Simulation summary

Sc3ZrP4 (#65) by DFT-r2SCAN => unscreened plasma energy of the conduction electrons 4.26 eV, lowest plasmon energy ħω_pl 18.01 eV, solar absorptance of an opaque sample 57 %, daylight transmittance of a 10 nm film 33 %, energy width ΔE of the hyperbolic window 0.00 eV, average imaginary part of the interband relative permittivity (800–2500 nm) 7.1
IrPCl2 (#156) by r²SCAN+rVV10 => electron effective mass m* 0.73 m0
Co2PdTe4 (#227) by DFT-r2SCAN => CIELAB lightness L* 75, a* value 0.00, b* coordinate in CIELAB colour space 1, chroma C* 1
PoS2 (#12) by r²SCAN+rVV10 shifted to the HSE06 gap => calculated E_onset − Eg 0.58 eV, threshold energy for direct absorption of 10 per micrometer 2.30 eV, direct optical absorption coefficient α at λ = 589 nm 0.00 per μm, ideal solar conversion efficiency of a 0.5 micron thick PV cell without phonon-assisted absorption 13.0 %
VCu4Au5 (#123) by DFT-r2SCAN => V spin moment magnitude (with SOC) 2.06 μ_B
Sr2GaSnN (#11) by r²SCAN+rVV10 => volume per atom 25.3 Å³/atom
Pd8Sn2As (#123) by DFT-r2SCAN => Bader partial charge averaged over Pd sites -0.23 e, Bader partial charge averaged over Sn sites 0.85 e, Bader partial charge averaged over As sites 0.14 e
Ag3InTiSe4 (#215) by DFT-HSE06 => calculated smallest direct gap 2.43 eV, calculated Eg (with SOC) 2.13 eV
SiO2 (#63) by DFT-HSE06 => calculated E_gap 7.26 eV; vs lab value: SiO2 (phase not stated): band gap 9.0 eV (indirect)
Cs3LuAs2 (#72) by r²SCAN+rVV10 => calculated smallest direct gap 0.95 eV
CsMnFe2Br8 (#8) by r²SCAN+U+rVV10 => conduction-band density-of-states effective mass 7.5 m0, effective density of states for electrons at T = 300 K 5.2e+20 cm⁻³, ΔE to next CB (same spin) 0.08 eV, energy offset to the CBM of the other spin channel 2.57 eV, effective hole mass 8.8 m0, DOS effective mass m*_DOS (holes) 7.4 m0
BiCuOS (#129) by DFT-r2SCAN => average volume of bismuth atoms by Bader partitioning 18.3 Å^3, average volume of copper atoms by Bader partitioning 12.2 Å^3, average volume of oxygen atoms by Bader partitioning 12.1 Å^3, average volume of sulfur atoms by Bader partitioning 21.7 Å^3
Rb2KAmCl6 (#166) by r²SCAN+rVV10 => enthalpy of formation -2.31 eV per atom
Cs2Li2BaBr6 (#12) by r²SCAN+rVV10 => enthalpy of formation -1.99 eV per atom
Sr3Mn2O8 (#166) by r²SCAN+U => hull distance 30 meV per atom, calculated density 4.66 g/cm^3
HfTi4In (Cmmm) by DFT-r2SCAN => unscreened plasma energy of the conduction electrons 2.30 eV, lowest unscreened intraband plasma energy over electric-field directions 1.75 eV, lowest plasmon energy ħω_pl 16.33 eV, localised surface plasmon Q factor (−ε1/ε2) for 633 nm light 0.02, solar absorptance of an opaque sample 41 %, daylight transmittance of a 10 nm film 20 %
BaIr2Sn2 (#129) by DFT-r2SCAN => Re(ε) at 633 nm -0.63, imaginary part of the dielectric function at 633 nm 15
BaMgAu5Si2 (#123) by DFT-r2SCAN => Re(ε) at 633 nm -9.5, imaginary part of the dielectric function at 633 nm 16
Na2CaHgSb2 (Pmc21) by r²SCAN+rVV10 => electron effective mass m* 0.12 m0
Mg30ZnAlO32 (#123) by DFT-r2SCAN => average volume of magnesium atoms by Bader partitioning 4.5 Å^3, average volume of zinc atoms by Bader partitioning 10.8 Å^3, average volume of aluminum atoms by Bader partitioning 3.3 Å^3, average volume of oxygen atoms by Bader partitioning 14.1 Å^3
U2Ti3Si4 (#14) by DFT-r2SCAN => silicon 3p occupation number per atom 2.8, normalized first moment of the occupied Si 3p projected density of states about EF -2.80 eV
EuLu2Se4 (#62) by r²SCAN+rVV10 => hull distance 0.0 meV per atom, E_coh 5.39 eV per atom, calculated density 7.53 g/cm^3; vs lab value: density 7.17 g/cm³ (CaFe2O4 type, X-ray density)
FrCu2Cl6 (#12) by DFT-HSE06 => max abs(m) in Cu atomic spheres 0.45 μ_B
TiNi2Pt8 (#12) by DFT-r2SCAN => Bader partial charge averaged over Ti sites 1.70 e, Bader partial charge averaged over Ni sites 0.46 e, Bader partial charge averaged over Pt sites -0.33 e